Simulation summary

CdGeO3 in R-3c, (11-20) surface, 10.6 Å film by PET-OMAD-S (machine-learned potential) (remark: doubtful: the cells may differ in a second way, such as a distortion that only some of them made, so their differences needn't come from the stated change) => surface energy γ 0.90 J m-2
(001) body-centered cubic molybdenum surface, slab thickness = 6.3 Å by PBEsol => surface energy γ 3.54 J m-2 [lab value: Mo (bcc, Im-3m): mean surface energy = 2.2 J/m²]
Sc2O3 in C2/m, (100) surface, 16.9 Å film by PBE (remark: doubtful: it includes the strain energy of another functional's geometry) => surface energy γ 1.01 J m-2
(010) PtPdSi2 surface in Pmc21, no. 26, slab thickness = 12.2 Å by PET-OMat-S (machine-learned potential) => surface energy γ 1.76 J m-2
(100) CrCS surface in Pmn21, no. 31, slab thickness = 4.3 Å by PBEsol (remark: doubtful) => surface energy γ 1.10 J m-2
(010) ZrTi3N4 surface in C2/m, no. 12, slab thickness = 7.7 Å by PET-OMat-S (machine-learned potential) => surface energy γ 2.50 J m-2
WMoSi4 in Cmme, (110) surface, 5.9 Å film by PBEsol => surface energy γ 2.76 J m-2
RhTe2 in Pnnm, (100) surface, 13.5 Å film by PET-OMat-S (machine-learned potential) => surface energy γ 0.74 J m-2
GeZrO4 in P21/m, (010) surface, 5.6 Å film by MACE-MPA-0 (machine-learned potential) => surface energy γ 0.97 J m-2
(11-20) Cd5S3Se2 surface in R3m, no. 160, slab thickness = 8.5 Å by revPBE+D3 (remark: doubtful: it includes the strain energy of another functional's geometry) => surface energy γ 0.51 J m-2
(111) L12 PtCu3 surface, slab thickness = 10.8 Å by PBE => surface energy γ 1.36 J m-2
Cs2GeCS in P-6m2, (11-20) surface, 7.1 Å film by PBE (remark: doubtful: it includes the strain energy of another functional's geometry) => surface energy γ -0.59 J m-2
(110) Heusler LiPd2Ga surface, slab thickness = 10.5 Å by PBE (remark: doubtful: it includes the strain energy of another functional's geometry) => surface energy γ 0.99 J m-2
(10-10) TiTaC2 surface in R-3m, no. 166, slab thickness = 3.6 Å by PET-OMat-S (machine-learned potential) => surface energy γ 2.84 J m-2
WMoGeSi3 in Amm2, (010) surface, 4.6 Å film by PET-OMat-S (machine-learned potential) => surface energy γ 1.83 J m-2
(11-20) ZrTiN2 surface in P-6m2, no. 187, slab thickness = 4.6 Å by vdW-DF-cx (remark: doubtful: it includes the strain energy of another functional's geometry) => surface energy γ 3.10 J m-2
(11-20) Pb2TeS surface in R-3m, no. 166, slab thickness = 4.4 Å by LDA (remark: doubtful: it includes the strain energy of another functional's geometry) => surface energy γ 0.33 J m-2
(110) B2 CoFe surface in Pm-3m, no. 221, slab thickness = 12.1 Å by PET-OMat-S (machine-learned potential) => surface energy γ 2.31 J m-2
(10-10) Ta2TiC3 surface in P-3m1, no. 164, slab thickness = 5.4 Å by PBEsol => surface energy γ 4.19 J m-2
(11-20) InSc2N3 surface in P3m1, no. 156, slab thickness = 3.4 Å by LDA => surface energy γ 1.63 J m-2
(10-10) iron palladium surface in R-3m, no. 166, slab thickness = 4.7 Å by PBE => surface energy γ 1.56 J m-2
(10-10) hexagonal zinc telluride surface in P63mc, no. 186, slab thickness = 14.8 Å by PET-OMat-S (machine-learned potential) => surface energy γ 0.21 J m-2 [lab value: ZnTe (F-43m): surface energy = 0.56 J/m² ((110) face, fracture energy, fracture experiments)]
(010) MgZn2S3 surface in Cm, no. 8, slab thickness = 11.5 Å by LDA => surface energy γ 0.67 J m-2
Sc3AlN4 in C2/m, (010) surface, 4.6 Å film by PBEsol => surface energy γ 3.07 J m-2
(010) GeSi2N4 surface in P21/m, no. 11, slab thickness = 7.4 Å by rSCAN (remark: doubtful: it includes the strain energy of another functional's geometry) => surface energy γ 2.72 J m-2
(110) calcium boride surface in Pm-3m, no. 221, slab thickness = 8.8 Å by LDA (remark: doubtful: it includes the strain energy of another functional's geometry) => surface energy γ 3.22 J m-2
(100) YRu2P2 surface in I4/mmm, no. 139, slab thickness = 8.0 Å by AM05 (remark: doubtful: it includes the strain energy of another functional's geometry) => surface energy γ 2.24 J m-2
(001) Cu2Sb-type manganese aluminum germanide surface, slab thickness = 5.8 Å by MACE-MPA-0 (machine-learned potential) => surface energy γ 1.40 J m-2
zinc-blende CuCl in F-43m, (110) surface, 5.8 Å film by PET-MAD-S 1.6 (machine-learned potential) (remark: doubtful: the cells may differ in a second way, such as a distortion that only some of them made, so their differences needn't come from the stated change) => surface energy γ 0.01 J m-2
orthorhombic MgGeN2 in Pna21, (100) surface, 13.9 Å film by LAK (remark: doubtful: it includes the strain energy of another functional's geometry) => surface energy γ 1.83 J m-2
(100) Co2HfSi2 surface in I4/mmm, no. 139, slab thickness = 5.5 Å by PBEsol => surface energy γ 2.86 J m-2
(110) face-centered cubic palladium surface, slab thickness = 8.4 Å by LDA (remark: doubtful: it includes the strain energy of another functional's geometry) => surface energy γ 2.23 J m-2 [lab value: Pd (fcc, Fm-3m): mean surface energy = 2.1 J/m²]